1. OH-terminated amorphous SiO2 (4.1 OH nm⁻²), GaCl3 adsorbed, 1.45 nm² periodic slab model: transition-state theory on optB88-vdW//r2SCAN+rVV10 (remark: not checked against measurements; one patch of a glass that a learned potential made; the slab has a lower form) kB T² d ln k_des/dT for molecular desorption at 250 °C 1.17 eV, log10 k_des (k_des in s⁻¹) for desorption of the intact molecule at 150 °C 3.0, log10 k_des (k_des in s⁻¹) for desorption of the intact molecule at 250 °C 5.7, log10 k_des (k_des in s⁻¹) for desorption of the intact molecule at 350 °C 7.5, log10 k_des (k_des in s⁻¹) for desorption of the intact molecule at 450 °C 8.8
2. NH2/NH-terminated amorphous Si3N4 (4.3 NH2/nm², 4.3 NH/nm²), H2 adsorbed on a full inhibitor layer of butanoic acid (bound by nPrCOOH + NH2* → C4H7O2* + NH3; 4.3 per nm²), 1.16 nm² periodic slab model: transition-state theory on rev-vdW-DF2//r2SCAN+rVV10 (remark: r2SCAN+rVV10 missed its lab check on layers' densities and losses; one patch of a glass that a learned potential made; the slab has a lower form) kB T² d ln k_des/dT for molecular desorption at 250 °C 0.02 eV, log10 k_des (k_des in s⁻¹) for desorption of the intact molecule at 150 °C 12.5, log10 k_des (k_des in s⁻¹) for desorption of the intact molecule at 250 °C 12.6, log10 k_des (k_des in s⁻¹) for desorption of the intact molecule at 350 °C 12.6, log10 k_des (k_des in s⁻¹) for desorption of the intact molecule at 450 °C 12.6